Compound & Case & Functional & Remark & Result \\
\hline
interface between crystalline MoTiN$_2$ and a-ZrO$_2$, with 7 O/nm² at the interface & - & r2SCAN with HSE06 band edges & a learned potential made the glass; doubtful & p-type SBH 2.627 eV \\
Al$_{0.1875}$Ga$_{0.8125}$As$_{0.375}$Sb$_{0.625}$/In$_{0.625}$Al$_{0.375}$As$_{0.875}$Sb$_{0.125}$ heterojunction grown on InP(110) & - & HSE06+SOC & - & valence band offset of Al$_{0.1875}$Ga$_{0.8125}$As$_{0.375}$Sb$_{0.625}$ with respect to In$_{0.625}$Al$_{0.375}$As$_{0.875}$Sb$_{0.125}$ 0.376 eV; theoretical energy gap of In$_{0.625}$Al$_{0.375}$As$_{0.875}$Sb$_{0.125}$ 0.939 eV \\
P63/mmc MoS2(0001) on Pm-3m CsBr(110) & - & r2SCAN+rVV10 & - & work of separation 0.26 J/m²; shortest interatomic distance across the interface 3.52 angstrom; interface dipole 0.27 eV \\
tetragonal BaTiO$_3$(210) (distorted by relaxation)/RuAl(110) stack & - & r2SCAN+rVV10 & this method missed its lab check & out-of-plane optical permittivity ε$_∞$,⊥ of the film 5.62 \\
LaCuO$_2$(01$\bar{1}$2)/AlGaAs$_2$(001) [zincblende (100)] & - & r2SCAN+rVV10 with HSE06 band edges & - & valence band offset of LaCuO$_2$ with respect to AlGaAs$_2$ -1.37 eV; conduction band offset of LaCuO$_2$ with respect to AlGaAs$_2$ 0.69 eV \\
P21 HfZrO4(102) on Fm-3m Au(111) & - & r2SCAN+rVV10 & an idealized interface; this method failed its lab check & inverse interfacial capacitance density at fixed ionic positions 2.5 m²/F; EOT adder in the frozen-ion approximation 0.9 angstrom \\
In$_x$Al$_{1-x}$Sb (x = 0.375)/InAs$_{1-x}$P$_x$ (x = 0.5) heterojunction grown on GaSb(001) & - & HSE06+SOC & - & conduction band offset of InAs$_{0.5}$P$_{0.5}$ with respect to In$_{0.375}$Al$_{0.625}$Sb -1.158 eV; valence band offset of In$_{0.375}$Al$_{0.625}$Sb with respect to InAs$_{0.5}$P$_{0.5}$ 0.589 eV; theoretical energy gap of In$_{0.375}$Al$_{0.625}$Sb 1.180 eV; theoretical energy gap of InAs$_{0.5}$P$_{0.5}$ 0.610 eV \\
NiSi$_2$(110)/Ba$_2$NF(10$\bar{1}$4) stack & - & r2SCAN+rVV10 & this method failed a lab check: work of separation & work of separation 1.82 J/m² \\
Zr2Rh on GaAs(001) & - & r2SCAN with HSE06 band edges & this method failed its lab check & n-type SBH 0.58 eV; p-type SBH 0.64 eV \\
NiAl(110) on La$_2$SiO$_5$(100) (X1 oxyorthosilicate structure) & - & r2SCAN+rVV10 & this method failed its lab check & work of separation 0.90 J/m²; work of adhesion (capped at twice the metal surface energy) 0.90 J/m²; Young–Dupré contact angle 123 deg \\
Cu(100)/La$_3$TaO$_7$(100) stack & - & r2SCAN+rVV10 & - & shortest interatomic distance across the interface 1.90 angstrom; interface dipole 2.69 eV \\
interface between a-Hf$_{0.9}$Zr$_{0.1}$O$_{1.71}$N$_{0.19}$ and Si & - & dielectric-dependent PBE0 & a learned potential made the glass; this method failed its lab check & theoretical E$_g$ (insulator) 5.141 eV \\
Pnma SrSnO3(010) on Pm-3m SrTiO3(100) & - & r2SCAN+rVV10 with HSE06 band edges & this method missed its lab check & valence band offset of SrSnO$_3$ with respect to SrTiO$_3$ -0.50 eV; conduction band offset of SrSnO$_3$ with respect to SrTiO$_3$ -0.26 eV \\
MoB on Si(110) & - & r²SCAN & - & interface energy per unit area 1.31 J/m² \\
PbZr$_x$Ti$_{1-x}$O$_3$ (x = 0.75)/SrZrO$_3$ heterojunction grown on SrZrO$_3$(001) & - & a dielectric-dependent hybrid+SOC & this method failed a lab check: barrier for electrons & conduction band offset of SrZrO$_3$ with respect to PbZr$_{0.75}$Ti$_{0.25}$O$_3$ 1.358 eV \\
largely disordered Tl on amorphous Al2O3 with 2 O/nm² between them & - & r²SCAN & a learned potential made the glass; this method failed its lab check & effective work function 4.321 eV \\
In$_2$AsP(001) covered by NbGe$_2$ & - & r²SCAN & - & interface energy per unit area 1.05 J/m² \\
interstitial F at the SiO$_2$/Si(001) interface, rough model & 1.69 × 10¹⁴ atoms per square centimeter & r²SCAN & another sort of site lies lower; energies inside the insulator are largely the cost of charging the slab; a lone dopant may differ; an idealized interface; this method failed its lab check & E(interstitial in Si interior) − E(main interface site) 1.75 eV; energy difference, interfacial interstitial minus principal interface site 0.00 eV; site preference energy for O substitution in the interface, measured from the main interface site -0.16 eV; energy of an interstitial in bulk SiO$_2$ relative to the main interface site 2.65 eV; energy at the O site in bulk SiO$_2$ relative to the main interface site 1.15 eV \\
1L-WS$_2$/Mo(111) interface & - & r2SCAN+rVV10 with HSE06 band edges & this method failed a lab check: a barrier's change between two contacts, against spectra & n-type SBH 0.66 eV; p-type SBH 1.407 eV \\
MoS2 on HfSeS & - & r2SCAN+rVV10 with HSE06 band edges & - & conduction band offset of MoS$_2$ with respect to HfSeS 0.553 eV \\
α-Ga$_2$O$_3$(0001) covered by TiFe$_2$Ga & - & r2SCAN with HSE06 band edges & this method failed its lab check & n-type SBH 0.08 eV; p-type SBH 4.54 eV \\
BP(110)/AlInP$_2$(112) [zincblende (110)] & - & r2SCAN+rVV10 with HSE06 band edges & - & valence band offset of BP with respect to AlInP$_2$ 0.42 eV; conduction band offset of BP with respect to AlInP$_2$ 0.19 eV \\
PbHf$_x$Ti$_{1-x}$O$_3$ (x = 0.75)/LaScO$_3$ heterojunction grown on PbHf$_{0.75}$Ti$_{0.25}$O$_3$(001) & - & a dielectric-dependent hybrid+SOC & - & valence band offset of PbHf$_{0.75}$Ti$_{0.25}$O$_3$ with respect to LaScO$_3$ 0.806 eV; theoretical energy gap of PbHf$_{0.75}$Ti$_{0.25}$O$_3$ 3.374 eV; theoretical energy gap of LaScO$_3$ 6.156 eV \\
BaSnF₆ (101̄0) (R3̄) on top of ZrO₂ (100) (Pca2₁) & - & r2SCAN+rVV10 & - & work of separation 1.39 J/m²; shortest interatomic distance across the interface 2.01 angstrom; interface dipole -0.37 eV \\